We ran DD-RSH-CAM on Na on Al's site in Al4Sb3As [P-43m] (an ordered alloy) (remark: spin-orbit coupling matters here, and is left out) and found that its transition level above valence band (-1/-2) is 0.70 eV and its transition level below conduction band (-1/-2) is 0.77 eV.

When B diffusion along the Σ5 (210)[001] symmetric tilt grain boundary in bcc Mo is calculated with RPBE (remark: the same calculation in r2SCAN missed its lab check), the energy of the substitutional B above the most stable state of B there is 0.00 eV.

We ran r2SCAN with a full core hole on an O atom (neighbours Ga at 1.86 Å (which has 4 O), Ga at 1.88 Å (4 O), Zn at 2.04 Å (4 O); 3.5 Å from the defect) at an O vacancy (charge 0; the missing O was bonded to 2 Ga and 1 Zn; nearest metals Ga at 1.2 Å, Ga at 1.7 Å, Zn at 2.7 Å, Ga at 3.1 Å and Zn at 3.3 Å) in amorphous Ga-Zn-O with Ga:Zn = 1:1 (1 eV broadening applied, energy calibrant: measured ZnO peak) (remark: not checked against measurements; a learned potential made the glass) and found that its peak cross-section of the O K-edge absorption (1st of 3 peaks) is 1.33 Mb, its peak cross-section of the O K-edge absorption (2nd of 3 peaks) is 1.00 Mb and its peak cross-section of the O K-edge absorption (3rd of 3 peaks) is 0.48 Mb.

When a Ga atom (bonded to 4 O; to 5 O without the defect; 2.26 Å from the defect) at an O vacancy (charge +2; the missing O was bonded to 3 Ga; nearest metals Ga at 2.3 Å, Ga at 2.3 Å, Ga at 2.9 Å, Zn at 3.0 Å and Ga at 3.0 Å) in amorphous 1:4:1 indium-gallium-zinc oxide is calculated with HSE06 on r2SCAN geometries (remark: such values missed their lab check; a learned potential made the glass; includes a lasting rearrangement of the glass; the sign means little, as η is near 1), the quadrupole coupling C_Q of ⁷¹Ga is -14.7 MHz.

When an O atom (of a hydroxyl; neighbours Zn at 1.96 Å (which has 4 O), In at 2.18 Å (6 O); H at 0.979 Å; 0.98 Å from the defect) at interstitial H (charge +1; as a hydroxyl; nearest metals Zn at 2.4 Å, Zn at 2.5 Å, In at 2.6 Å, Zn at 2.6 Å and Zn at 3.0 Å) in amorphous In-Zn-O with In:Zn = 2:1 is calculated with r2SCAN (remark: such values missed their lab check; a learned potential made the glass), the quadrupole coupling C_Q of ¹⁷O is -5.59 MHz and the field-gradient asymmetry η is 0.66.

When a Ge dangling bond backed by two Si and one Ge near the interface of SiO₂ on relaxed Si₀.₂₅Ge₀.₇₅(001) (1.4 Å into the Si0.25Ge0.75 from interface 1, total charge 0, reaction: Ge• + H2 → Ge-H + H) is calculated with LC-ωPBE (remark: one path at one site in one model; the same calculation in HSE06 missed its lab check), the reaction energy from separated reactants to separated products is 1.27 eV.

When a Ga atom (bonded to 5 O; 3.97 Å from the defect) at an O vacancy (charge +2; the missing O was bonded to 1 In and 2 Ga; nearest metals Ga at 2.2 Å, In at 2.3 Å, Ga at 2.7 Å, Ga at 2.9 Å and Ga at 3.3 Å) in amorphous In-Ga-O with In:Ga = 1:5 is calculated with r2SCAN (remark: not checked against measurements; a learned potential made the glass; without the cell's charged background, about 0.2 eV higher per unit of positive charge; with the core hole its sign may differ), the initial-state Ga 1s binding-energy shift (relative to its element's mean in the defect-free film) is 0.11 eV and the initial-state Ga 1s binding-energy shift (relative to the same atom without the defect) is 0.14 eV.

We ran r2SCAN on an interstitial He atom in TiSi₂ [Cmcm, no. 63] (most stable position, He coordination: 5 Si) and found that its shortest He-Si distance is 1.98 Å and its distance of He from the nearest ideal Si site is 1.72 Å.

When substitutional vanadium on the Al site in zincblende AlAs [F4̄3m, no. 216] (total spin moment of 2 μB in the 0 charge state and 3 μB in the -1 charge state) is calculated with DD-r2SCAN (remark: such barriers missed their lab check, and real ones can be far lower), the Marcus capture barrier (electron capture at charge 0) is 0.16 eV.

When a Zn atom (bonded to 5 O; 3.04 Å from the defect) at interstitial H (charge -1; as H on metal; nearest metals Ga at 1.7 Å, Ga at 1.8 Å, Zn at 2.7 Å, Zn at 3.0 Å and Ga at 3.1 Å) in amorphous Ga-Zn-O with Ga:Zn = 2:1 is calculated with r2SCAN (remark: such values missed their lab check; a learned potential made the glass; usually not the lowest form at this charge), the quadrupole coupling C_Q of ⁶⁷Zn is 39.5 MHz and the field-gradient asymmetry η is 0.86.

When substitutional Co on the Sn site in rutile SnO₂ [P4₂/mnm, no. 136] (charge -1, spin 2, about D2h symmetry, nucleus: Sn with 6 O at 2.05 to 2.09 Å, 3.68 Å from the atom with the most spin, mean of 4 alike) is calculated with DD-PBE0 on HSE06 geometries, the net spin on the atom (in its Voronoi cell) is 0.002 electrons.

When SiH₃ adsorbed on the CH₃-precovered Si-terminated NiSi₂(111) surface (5.2 CH₃/nm²) (slab area 1.15 × 10⁻¹⁴ cm² per cell) is calculated with rev-vdW-DF2, the shortest bond from adsorbate Si to surface Si is 2.35 Å and the Si-H bond length within the adsorbate is 1.50 Å.

We ran r2SCAN on W substituted on the Co site at the CoSi₂ (fluorite) Σ5 (310)[001] symmetric tilt boundary (segregant areal density 1.12 nm^-2) (remark: not checked against measurements; a lower structure may exist; a lower, rearranged form isn't counted) and found that its segregation energy from the same sort of site in bulk CoSi2 (negative if bound) (most stable site) is -2.17 eV.

When the removal of one surface atom as SiI2(g) on I-exchanged Si(110):H (one H per top Si atom) with 9.6 H per nm² converted to I (periodic surface cell, 1.25 nm² in area) is calculated with rev-vdW-DF2//r2SCAN+rVV10 (remark: not checked against measurements; a rebuilt layer, which a real surface needn't reach; an upper bound), the removal energy (at the easiest site found, with any ligands taken from the surface) is 2.57 eV.

When substitutional vanadium on the Al site in ordered Ga₀.₈₇₅Al₀.₁₂₅As [F4̄3m, no. 216] (ordered alloy) is calculated with HSE06 (remark: this method missed its lab check on levels), the zero phonon line (hole capture at charge -1) is 1.33 eV, the relaxation energy (hole capture at charge -1) is 0.16 eV, the mean phonon energy (hole capture at charge -1) is 22 meV, the lower bound on the Huang Rhys factor (hole capture at charge -1) is 7.1, the classical barrier to nonradiative capture (hole capture at charge -1) is 2.21 eV and the emission peak if radiative (hole capture at charge -1) is 1.17 eV.

We ran ωB97M-V/SMD//B3LYP-D4 on the first intermediate in the aqueous cleavage of the Si-O bond of SiF3-OSn(OH)3 (a cluster model of a silicate of Sn) by HF with H3O⁺ (3 further explicit waters, etchant at 1 mol/L, its parts already together, associative path; at this point: adduct) and found that its Si-O Wiberg bond order (bond to the leaving group) is 0.75, its intrinsic atomic orbital charge on the central Si is 2.03 e and its intrinsic atomic orbital charge on the leaving O is -1.03 e.